First-principles data

DFT (r2SCAN) gives Hf2Rh in I4/mmm an EFG tensor eigenvalue V_zz for Hf of 8.05 ×10²¹ V/m², an asymmetry parameter of the electric field gradient at Hf of 0.00, an absolute value of eQV_zz/h at the hafnium nucleus of 656 MHz, a highest zero-field quadrupole resonance frequency of the Hf nuclei of 140 MHz, an EFG tensor eigenvalue V_zz for Rh of -1.57 ×10²¹ V/m² and an asymmetry parameter of the electric field gradient at Rh of 0.00.
DFT (r2SCAN) predicts that Zr3NiPdAuZn3 in P-6 has an EFG tensor eigenvalue V_zz for Zr of 2.64 ×10²¹ V/m², an asymmetry parameter of the electric field gradient at Zr of 0.52, an absolute value of eQV_zz/h at the zirconium nucleus of 11.2 MHz, a highest zero-field quadrupole resonance frequency of the Zr nuclei of 3.21 MHz, an EFG tensor eigenvalue V_zz for Ni of 5.79 ×10²¹ V/m² and an asymmetry parameter of the electric field gradient at Ni of 0.00.
DFT (r2SCAN) gives potassium hexanitroruthenate(II) in R-3 an EFG tensor eigenvalue V_zz for Ru of 0.47 ×10²¹ V/m², an asymmetry parameter of the electric field gradient at Ru of 0.00, an absolute value of eQV_zz/h at the ruthenium nucleus of 5.21 MHz, a highest zero-field quadrupole resonance frequency of the Ru nuclei of 1.56 MHz, an EFG tensor eigenvalue V_zz for N of -8.21 ×10²¹ V/m² and an asymmetry parameter of the electric field gradient at N of 0.22.
r2SCAN+rVV10 gives KHICl in Pm an EFG tensor eigenvalue V_zz for K of 1.16 ×10²¹ V/m², an asymmetry parameter of the electric field gradient at K of 0.63, an absolute value of eQV_zz/h at the potassium nucleus of 1.70 MHz, a highest zero-field quadrupole resonance frequency of the K nuclei of 0.903 MHz, an EFG tensor eigenvalue V_zz for H of 1.55 ×10²¹ V/m² and an asymmetry parameter of the electric field gradient at H of 0.01.
r2SCAN+rVV10 predicts that CsKPtBi2 in Pmma has an EFG tensor eigenvalue V_zz for Cs of 3.41 ×10²¹ V/m², an asymmetry parameter of the electric field gradient at Cs of 0.77, an absolute value of eQV_zz/h at the cesium nucleus of 0.283 MHz, a highest zero-field quadrupole resonance frequency of the Cs nuclei of 0.057 MHz, an EFG tensor eigenvalue V_zz for K of 3.93 ×10²¹ V/m² and an asymmetry parameter of the electric field gradient at K of 0.72.
r2SCAN+rVV10 predicts that PdGa2I4Br2Cl2 in C2/m has an EFG tensor eigenvalue V_zz for Cl of 19.4 ×10²¹ V/m², an asymmetry parameter of the electric field gradient at Cl of 0.01, an absolute value of eQV_zz/h at the chlorine nucleus of 38.4 MHz and a highest zero-field quadrupole resonance frequency of the Cl nuclei of 19.2 MHz.
r2SCAN+rVV10 predicts that NaLi2TaSe4 in P-42m has an EFG tensor eigenvalue V_zz for Se of -1.46 ×10²¹ V/m² and an asymmetry parameter of the electric field gradient at Se of 0.86.
DFT (r2SCAN) gives RbTlMgF6 in Imma an EFG tensor eigenvalue V_zz for Mg of -1.94 ×10²¹ V/m², an asymmetry parameter of the electric field gradient at Mg of 0.04, an absolute value of eQV_zz/h at the magnesium nucleus of 9.31 MHz and a highest zero-field quadrupole resonance frequency of the Mg nuclei of 2.79 MHz.
DFT (r2SCAN) predicts that Y2Pt3AuGe4 in P-4m2 has an EFG tensor eigenvalue V_zz for Y of 1.90 ×10²¹ V/m² and an asymmetry parameter of the electric field gradient at Y of 0.47.
DFT (r2SCAN) gives Co8Ge in I4/mmm an EFG tensor eigenvalue V_zz for Ge of -0.31 ×10²¹ V/m², an asymmetry parameter of the electric field gradient at Ge of 0.00, an absolute value of eQV_zz/h at the germanium nucleus of 1.49 MHz and a highest zero-field quadrupole resonance frequency of the Ge nuclei of 0.248 MHz.
DFT (r2SCAN) gives SrAgSn in Pnma an EFG tensor eigenvalue V_zz for Sr of 1.14 ×10²¹ V/m², an asymmetry parameter of the electric field gradient at Sr of 0.18, an absolute value of eQV_zz/h at the strontium nucleus of 8.38 MHz, a highest zero-field quadrupole resonance frequency of the Sr nuclei of 1.39 MHz, an EFG tensor eigenvalue V_zz for Ag of 4.36 ×10²¹ V/m² and an asymmetry parameter of the electric field gradient at Ag of 0.32.
DFT (r2SCAN) gives alpha-Ti2Be17 an EFG tensor eigenvalue V_zz for Ti of 0.07 ×10²¹ V/m², an asymmetry parameter of the electric field gradient at Ti of 0.00, an absolute value of eQV_zz/h at the titanium nucleus of 0.412 MHz and a highest zero-field quadrupole resonance frequency of the Ti nuclei of 0.088 MHz.